Calculations on a neutral interstitial hydrogen atom (H<sub>i</sub>) in Mo<sub>2</sub>S<sub>5</sub>Se<sub>3</sub>W<sub>2</sub> [No. 156] (simulation box of 36 atoms) with LDA yield a calculated largest gap near E<sub>F</sub> of 0.224 eV and a calculated HOMO-LUMO gap of 0.000 eV. With PBEsol, we obtain for a neutral missing oxygen atom (VO) (site 5 of 5) in K<sub>2</sub>NbO<sub>6</sub>Ta [No. 6] (simulation box of 30 atoms) (remark: doubtful: the moment doesn't fit the electron count, so bands are partly filled on this k-mesh) a calculated largest gap near E<sub>F</sub> of 1.779 eV and a calculated HOMO-LUMO gap of 0.000 eV. In the lab, undoped KTa0.5Nb0.5O3 (alloy) shows a band gap of 3.6 eV. With HSE06@PBE, we obtain for Se substituting for S in Li3NbS4 [P-43m] (1 in 16) a calculated largest gap near E<sub>F</sub> of 3.955 eV and a calculated HOMO-LUMO gap of 3.955 eV. Calculations on CdZn2O3 [P63mc] with r2SCAN0 yield a calculated largest gap near E<sub>F</sub> of 2.620 eV and a calculated HOMO-LUMO gap of 2.620 eV.